CH₃C(C)CH₃ on Al-terminated gamma-TiAl(110) by rev-vdW-DF2 (remark: this method missed its lab check) -> E_form using CH₄ gas and H₂ gas as references 3.10 eV
CCHCHCHCC on Al/Sc-terminated Al₃Sc(111) by optB88-vdW//rev-vdW-DF2 (remark: the same calculation in rev-vdW-DF2 missed its lab check) -> E_form using CH₄ gas and H₂ gas as references 7.66 eV
H interstitial in amorphous In-Ga-Zn-O (In:Ga:Zn = 3:1:2), averaged over sites, E_F = CBM, ½H₂ reference by DD-PBE0 (remark: a learned potential made the glass; not checked against measurements; some of its traps are shallow in r2SCAN, and may ionise in a larger cell) -> formation energy at charge -1 0.55 eV
Mo((CH3)3CN)2(N(CH3)2)2(NH3) adsorbed on Mo/N-terminated β-Mo2N(001) by r2SCAN+rVV10//rev-vdW-DF2 (remark: the same calculation in rev-vdW-DF2 missed its lab check; the program warned about an electronic state) -> ΔE_form (ref. Mo(s), CH₄(g), NH₃(g), H₂(g)) 5.24 eV